Calculated properties

Hf2CSi (Pmn2_1, no. 31) | PBEsol | ΔHf -0.5 eV per atom
ZnCuNiMg (F-43m, no. 216) | LDA | ΔHf -0.2 eV per atom
YCuPdIn (F-43m) | BEEF-vdW | ΔHf -0.6 eV per atom
MgCaSrPSb (Cmc2_1, no. 36) | PET-OMAD-S (machine-learned potential) | ΔHf -1.0 eV per atom